Calculated properties

[binary-encounter-Bethe (BEB) theory on Hartree-Fock orbitals with an ωB97M-V threshold] gaseous GeN, name: germanium mononitride (remark: not checked against measurements): electron-impact ionization rate coefficient (Maxwellian electrons, kT = 2 eV) = 2.1e-16 m³/s, electron-impact ionization rate coefficient (Maxwellian electrons, kT = 3 eV) = 1.5e-15 m³/s, electron-impact ionization rate coefficient (Maxwellian electrons, kT = 5 eV) = 8.8e-15 m³/s, electron-impact ionization rate coefficient (Maxwellian electrons, kT = 10 eV) = 4e-14 m³/s
[binary-encounter-Bethe (BEB) theory on Hartree-Fock orbitals with an ωB97M-V threshold] gaseous Si(NEt2)(OMe)3, name: (diethylamino)trimethoxysilane (remark: not checked against measurements): electron-impact ionization rate coefficient (Maxwellian electrons, kT = 2 eV) = 4.9e-16 m³/s, electron-impact ionization rate coefficient (Maxwellian electrons, kT = 3 eV) = 3.9e-15 m³/s, electron-impact ionization rate coefficient (Maxwellian electrons, kT = 5 eV) = 2.8e-14 m³/s, electron-impact ionization rate coefficient (Maxwellian electrons, kT = 10 eV) = 1.6e-13 m³/s
[binary-encounter-Bethe (BEB) theory on Hartree-Fock orbitals with an ωB97M-V threshold] gaseous AlBr, name: aluminium monobromide (remark: not checked against measurements): electron-impact ionization rate coefficient (Maxwellian electrons, kT = 2 eV) = 4.8e-16 m³/s, electron-impact ionization rate coefficient (Maxwellian electrons, kT = 3 eV) = 3.3e-15 m³/s, electron-impact ionization rate coefficient (Maxwellian electrons, kT = 5 eV) = 1.8e-14 m³/s, electron-impact ionization rate coefficient (Maxwellian electrons, kT = 10 eV) = 7.3e-14 m³/s
[binary-encounter-Bethe (BEB) theory on Hartree-Fock orbitals with an ωB97M-V threshold] gaseous Zn(NHtBu), name: (tert-butylamido)zinc (remark: not checked against measurements): electron-impact ionization rate coefficient (Maxwellian electrons, kT = 2 eV) = 6.5e-16 m³/s, electron-impact ionization rate coefficient (Maxwellian electrons, kT = 3 eV) = 4e-15 m³/s, electron-impact ionization rate coefficient (Maxwellian electrons, kT = 5 eV) = 2.3e-14 m³/s, electron-impact ionization rate coefficient (Maxwellian electrons, kT = 10 eV) = 1.1e-13 m³/s
[binary-encounter-Bethe (BEB) theory on Hartree-Fock orbitals with an ωB97M-V threshold] gaseous MoOCl(NEtMe), name: chloro(ethylmethylamido)oxomolybdenum (remark: not checked against measurements; its ionization threshold is unsure; Hartree-Fock's electronic state may differ from DFT's; a ground state's spin is unsure): electron-impact ionization rate coefficient (Maxwellian electrons, kT = 2 eV) = 4e-16 m³/s, electron-impact ionization rate coefficient (Maxwellian electrons, kT = 3 eV) = 3.1e-15 m³/s, electron-impact ionization rate coefficient (Maxwellian electrons, kT = 5 eV) = 2.1e-14 m³/s, electron-impact ionization rate coefficient (Maxwellian electrons, kT = 10 eV) = 1.2e-13 m³/s
[binary-encounter-Bethe (BEB) theory on Hartree-Fock orbitals with an ωB97M-V threshold] gaseous Zr(NH2)(NMe2), name: amido(dimethylamido)zirconium (remark: not checked against measurements; its ionization threshold is unsure; Hartree-Fock's electronic state may differ from DFT's; a ground state's spin is unsure; spin-contaminated): electron-impact ionization rate coefficient (Maxwellian electrons, kT = 2 eV) = 2.4e-15 m³/s, electron-impact ionization rate coefficient (Maxwellian electrons, kT = 3 eV) = 9.7e-15 m³/s, electron-impact ionization rate coefficient (Maxwellian electrons, kT = 5 eV) = 3.8e-14 m³/s, electron-impact ionization rate coefficient (Maxwellian electrons, kT = 10 eV) = 1.4e-13 m³/s
[binary-encounter-Bethe (BEB) theory on Hartree-Fock orbitals with an ωB97M-V threshold] gaseous MnMe(CO)2, name: dicarbonyl(methyl)manganese (remark: not checked against measurements; Hartree-Fock's electronic state may differ from DFT's): electron-impact ionization rate coefficient (Maxwellian electrons, kT = 2 eV) = 5.7e-16 m³/s, electron-impact ionization rate coefficient (Maxwellian electrons, kT = 3 eV) = 3.1e-15 m³/s, electron-impact ionization rate coefficient (Maxwellian electrons, kT = 5 eV) = 1.6e-14 m³/s, electron-impact ionization rate coefficient (Maxwellian electrons, kT = 10 eV) = 7.5e-14 m³/s
[binary-encounter-Bethe (BEB) theory on Hartree-Fock orbitals with an ωB97M-V threshold] gaseous CHF2Br, name: bromodifluoromethane (remark: not checked against measurements): electron-impact ionization rate coefficient (Maxwellian electrons, kT = 2 eV) = 1.3e-16 m³/s, electron-impact ionization rate coefficient (Maxwellian electrons, kT = 3 eV) = 1.2e-15 m³/s, electron-impact ionization rate coefficient (Maxwellian electrons, kT = 5 eV) = 8.3e-15 m³/s, electron-impact ionization rate coefficient (Maxwellian electrons, kT = 10 eV) = 4.6e-14 m³/s
[binary-encounter-Bethe (BEB) theory on Hartree-Fock orbitals with an ωB97M-V threshold] gaseous V(NMe2)3, name: tris(dimethylamido)vanadium (remark: not checked against measurements; Hartree-Fock's electronic state may differ from DFT's): electron-impact ionization rate coefficient (Maxwellian electrons, kT = 2 eV) = 1.1e-15 m³/s, electron-impact ionization rate coefficient (Maxwellian electrons, kT = 3 eV) = 6.5e-15 m³/s, electron-impact ionization rate coefficient (Maxwellian electrons, kT = 5 eV) = 3.7e-14 m³/s, electron-impact ionization rate coefficient (Maxwellian electrons, kT = 10 eV) = 1.8e-13 m³/s
[binary-encounter-Bethe (BEB) theory on Hartree-Fock orbitals with an ωB97M-V threshold] gaseous RuHCl2, name: dichlorohydridoruthenium (remark: not checked against measurements; Hartree-Fock's electronic state may differ from DFT's): electron-impact ionization rate coefficient (Maxwellian electrons, kT = 2 eV) = 2.1e-16 m³/s, electron-impact ionization rate coefficient (Maxwellian electrons, kT = 3 eV) = 2e-15 m³/s, electron-impact ionization rate coefficient (Maxwellian electrons, kT = 5 eV) = 1.4e-14 m³/s, electron-impact ionization rate coefficient (Maxwellian electrons, kT = 10 eV) = 7.7e-14 m³/s
[binary-encounter-Bethe (BEB) theory on Hartree-Fock orbitals with an ωB97M-V threshold] gaseous GeF(NH2)3, name: triaminofluorogermane (remark: not checked against measurements): electron-impact ionization rate coefficient (Maxwellian electrons, kT = 2 eV) = 2.5e-16 m³/s, electron-impact ionization rate coefficient (Maxwellian electrons, kT = 3 eV) = 2e-15 m³/s, electron-impact ionization rate coefficient (Maxwellian electrons, kT = 5 eV) = 1.3e-14 m³/s, electron-impact ionization rate coefficient (Maxwellian electrons, kT = 10 eV) = 7.1e-14 m³/s
[binary-encounter-Bethe (BEB) theory on Hartree-Fock orbitals with an ωB97M-V threshold] gaseous InMeBr, name: bromo(methyl)indium (remark: not checked against measurements): electron-impact ionization rate coefficient (Maxwellian electrons, kT = 2 eV) = 6.1e-16 m³/s, electron-impact ionization rate coefficient (Maxwellian electrons, kT = 3 eV) = 3.9e-15 m³/s, electron-impact ionization rate coefficient (Maxwellian electrons, kT = 5 eV) = 2.1e-14 m³/s, electron-impact ionization rate coefficient (Maxwellian electrons, kT = 10 eV) = 9.3e-14 m³/s
[binary-encounter-Bethe (BEB) theory on Hartree-Fock orbitals with an ωB97M-V threshold] gaseous ZnH(OMe), name: hydrido(methoxo)zinc (remark: not checked against measurements): electron-impact ionization rate coefficient (Maxwellian electrons, kT = 2 eV) = 1.7e-16 m³/s, electron-impact ionization rate coefficient (Maxwellian electrons, kT = 3 eV) = 1.4e-15 m³/s, electron-impact ionization rate coefficient (Maxwellian electrons, kT = 5 eV) = 9.2e-15 m³/s, electron-impact ionization rate coefficient (Maxwellian electrons, kT = 10 eV) = 4.9e-14 m³/s
[binary-encounter-Bethe (BEB) theory on Hartree-Fock orbitals with an ωB97M-V threshold] gaseous CoF(OH), name: fluoro(hydroxo)cobalt (remark: not checked against measurements; its ionization threshold is unsure; Hartree-Fock's electronic state may differ from DFT's): electron-impact ionization rate coefficient (Maxwellian electrons, kT = 2 eV) = 6.4e-17 m³/s, electron-impact ionization rate coefficient (Maxwellian electrons, kT = 3 eV) = 6.2e-16 m³/s, electron-impact ionization rate coefficient (Maxwellian electrons, kT = 5 eV) = 4.8e-15 m³/s, electron-impact ionization rate coefficient (Maxwellian electrons, kT = 10 eV) = 2.9e-14 m³/s
[binary-encounter-Bethe (BEB) theory on Hartree-Fock orbitals with an ωB97M-V threshold] gaseous LuO, name: lutetium monoxide (remark: not checked against measurements; Hartree-Fock's electronic state may differ from DFT's): electron-impact ionization rate coefficient (Maxwellian electrons, kT = 2 eV) = 9.5e-16 m³/s, electron-impact ionization rate coefficient (Maxwellian electrons, kT = 3 eV) = 4.4e-15 m³/s, electron-impact ionization rate coefficient (Maxwellian electrons, kT = 5 eV) = 1.8e-14 m³/s, electron-impact ionization rate coefficient (Maxwellian electrons, kT = 10 eV) = 6.3e-14 m³/s
[binary-encounter-Bethe (BEB) theory on Hartree-Fock orbitals with an ωB97M-V threshold] gaseous SnCl3(OH), name: trichloro(hydroxo)tin (remark: not checked against measurements): electron-impact ionization rate coefficient (Maxwellian electrons, kT = 2 eV) = 1.3e-16 m³/s, electron-impact ionization rate coefficient (Maxwellian electrons, kT = 3 eV) = 1.6e-15 m³/s, electron-impact ionization rate coefficient (Maxwellian electrons, kT = 5 eV) = 1.4e-14 m³/s, electron-impact ionization rate coefficient (Maxwellian electrons, kT = 10 eV) = 8.3e-14 m³/s